First-principles data

According to r2SCAN+rVV10, lanthanum lead selenide (La2PbSe) (I4_1/amd) has a lead 6p band centre (filled states only, Fermi level at zero) of -1.12 eV, a per-atom electron population of the occupied Se(4p) states of 4.6 and a selenium 4p band centre (filled states only, Fermi level at zero) of -3.67 eV.

According to DFT-r2SCAN, lanthanum iron cobalt arsenide (LaFeCoAs2) (I-4m2) has a cobalt 3d band centre (filled states only, Fermi level at zero) of -2.35 eV, a per-atom electron population of the occupied As(4s) states of 1.6, an arsenic 4s band centre (filled states only, Fermi level at zero) of -11.92 eV, a per-atom electron population of the occupied As(4p) states of 3.8 and an arsenic 4p band centre (filled states only, Fermi level at zero) of -4.10 eV.

According to r2SCAN+rVV10, HfTi4Te8 (C2) has a tellurium 5p band centre (filled states only, Fermi level at zero) of -3.26 eV.

At the DFT-r2SCAN level, zirconium gallium carbide (Zr4GaC3) (P6_3/mmc) shows a carbon 2p band centre (filled states only, Fermi level at zero) of -2.90 eV.

At the r2SCAN+rVV10 level, calcium lanthanum arsenide (CaLa4As5) (Immm) shows an arsenic 4p band centre (filled states only, Fermi level at zero) of -1.11 eV.

According to r2SCAN+rVV10, La4Sb3As (Cmmm) has an antimony 5p band centre (filled states only, Fermi level at zero) of -1.60 eV, a per-atom electron population of the occupied As(4s) states of 1.6, an arsenic 4s band centre (filled states only, Fermi level at zero) of -9.77 eV, a per-atom electron population of the occupied As(4p) states of 3.9 and an arsenic 4p band centre (filled states only, Fermi level at zero) of -1.77 eV.

At the r2SCAN+rVV10 level, silver indium chloride (Ag3InCl8) (C2/m) shows a chlorine 3p band centre (filled states only, Fermi level at zero) of -2.87 eV.

At the r2SCAN+U+rVV10 level, NaTl3Mn2Br9 (P-3m1) shows a bromine 4p band centre (filled states only, Fermi level at zero) of -2.02 eV.

According to DFT-r2SCAN, Zr4SnGeC2 (P-6m2) has a germanium 4s band centre (filled states only, Fermi level at zero) of -8.63 eV, a per-atom electron population of the occupied Ge(4p) states of 2.8, a germanium 4p band centre (filled states only, Fermi level at zero) of -2.66 eV, a per-atom electron population of the occupied C(2p) states of 3.3 and a carbon 2p band centre (filled states only, Fermi level at zero) of -3.38 eV.

At the DFT-r2SCAN level, lanthanum vanadium nickel phosphide (LaVNiP2) (I-4m2) shows a nickel 3d band centre (filled states only, Fermi level at zero) of -2.27 eV, a per-atom electron population of the occupied P(3p) states of 3.8 and a phosphorus 3p band centre (filled states only, Fermi level at zero) of -4.01 eV.

According to r2SCAN+rVV10, CuNb2Se4S2 (C2/m) has a sulfur 3p band centre (filled states only, Fermi level at zero) of -3.70 eV.

At the DFT-r2SCAN level, Y2GeP (Cmcm) shows a phosphorus 3p band centre (filled states only, Fermi level at zero) of -2.72 eV.

At the r2SCAN+rVV10 level, La6P5S (C2/m) shows a sulfur 3p band centre (filled states only, Fermi level at zero) of -4.01 eV.

At the r2SCAN+rVV10 level, LaMn4Se8 (R-3m) shows a selenium 4p band centre (filled states only, Fermi level at zero) of -3.05 eV.

At the r2SCAN+rVV10 level, barium gallium bismuth phosphide (Ba2GaBiP) (P2_1/m) shows a bismuth 6s band centre (filled states only, Fermi level at zero) of -11.08 eV, a per-atom electron population of the occupied Bi(6p) states of 4.0, a bismuth 6p band centre (filled states only, Fermi level at zero) of -2.38 eV, a per-atom electron population of the occupied P(3p) states of 4.5 and a phosphorus 3p band centre (filled states only, Fermi level at zero) of -2.26 eV.

According to r2SCAN+rVV10, silver tin telluride (Ag3SnTe4) (I-42m) has a tellurium 5s band centre (filled states only, Fermi level at zero) of -11.18 eV, a per-atom electron population of the occupied Te(5p) states of 4.5 and a tellurium 5p band centre (filled states only, Fermi level at zero) of -2.52 eV.